According to RPBE, Si-site S at the coincidence heterointerface of CoSi2(111) (Si termination) with TaN(0001) (WC prototype, N termination) (one solute per 0.86 nm² of interface, lattice-matched at 7:12 surface cells with a 10.9° twist, mismatch strain of -2.2% and -2.2% taken up by TaN) (remark: not checked against measurements; an idealized interface, with no sites tried inside the TaN; a lower structure may exist; the clean interface may be only metastable) has a min E_seg vs. substitutional solute in bulk CoSi2 (E_seg < 0: segregation favored) of -0.61 eV. At the r²SCAN level, Co substituting for Si at the Σ9 (221)[1-10] symmetric tilt grain boundary in fluorite CoSi2 (substituting on the most open Si site, one antisite atom per 1.27 nm²) (remark: not checked against measurements; a lower, rearranged form isn't counted; the antisite atom relaxes over 1 Å off that site) shows an E_seg vs. substitutional solute in bulk CoSi2 (E_seg < 0: segregation favored) of 0.23 eV. At the r²SCAN level, Cu substituting for Si at the coincidence interface of Si-terminated CoSi2(111) with β-Si3N4(0001) (one solute atom per 0.49 nm², matched at 4:1 surface cells, rotated by 0°, Si3N4 strained by -1.2% and -1.2%) (remark: not checked against measurements; an idealized interface, with no sites tried inside the Si3N4) shows a min E_seg vs. substitutional solute in bulk CoSi2 (E_seg < 0: segregation favored) of -0.46 eV. According to r²SCAN, Sb_Si at the CoSi2(111)/Ru(0001) coincidence interface (Si-terminated CoSi2) (substituting on the most open Si site, one solute atom per 0.86 nm², matched at 7:13 surface cells, rotated by 5.2°, Ru strained by 2% and 2%) (remark: not checked against measurements; an idealized interface, with no sites tried inside the Ru) has an E_seg vs. substitutional solute in bulk CoSi2 (E_seg < 0: segregation favored) of -0.31 eV. According to GGA-PBEsol, S substituting for Si at the coincidence interface of Si-terminated CoSi2(111) with N-terminated wurtzite AlN(000-1) (one solute atom per 1.10 nm², matched at 9:13 surface cells, rotated by 13.9°, AlN strained by 0.7% and 0.7%) (remark: not checked against measurements; an idealized interface, with no sites tried inside the AlN) has a min E_seg vs. substitutional solute in bulk CoSi2 (E_seg < 0: segregation favored) of -0.32 eV. According to r²SCAN, S substituting for Si at the coincidence interface of Si-terminated CoSi2(111) with Ti(0001) (substituting for Si 0.9 Å from the interface plane, one solute atom per 0.86 nm², matched at 7:12 surface cells, rotated by 10.9°, Ti strained by -2.2% and -2.2%) (remark: not checked against measurements; an idealized interface, with no sites tried inside the Ti; the partner has distorted; the host has moments that may be an artifact; the interface was relaxed in a higher electronic state) has an E_seg vs. substitutional solute in bulk CoSi2 (E_seg < 0: segregation favored) of -1.30 eV.